Compound & Space group & System & Theory & Remark & Volume [A^3/atom] \\
\hline
La$_{2}$Hf$_{2}$O$_{5}$Se$_{2}$ & I4/mmm, tetragonal & - & DFT (PBEsol) & - & 18 \\
La$_{3}$Pt$_{3}$InGaSn & Pm, monoclinic & biaxial ε$_{∥}$ = -3%, (100) plane & PET-OMAD-S (machine-learned potential) & - & 22 \\
SnC2Si13 & P-42m & - & DFT (PBEsol) & - & 18 \\
AlB$_{2}$N$_{2}$Sb & Imm2, orthorhombic & - & HSE06 hybrid DFT & doubtful: it relaxed to a cell whose proportions differ from the given one's by over 8% & 18 \\
LiVSe2 & R3m & -0.75% biaxial strain in the (0001) plane & PET-OMAD-S (machine-learned potential) & - & 16 \\
Co$_{2}$NiSiO$_{4}$ & Fmm2, orthorhombic & - & DFT (PBEsol) & doubtful: it relaxed to a cell whose proportions differ from the given one's by over 8% & 10 \\
Zr$_{4}$N$_{5}$ & I4/m, tetragonal & biaxial ε$_{∥}$ = +1.6%, (001) plane & DFT (PBEsol) & - & 13 \\
LaPdCuZn & R3m, rhombohedral & biaxial ε$_{∥}$ = -1.5%, (0001) plane & r2SCAN+rVV10 & - & 19 \\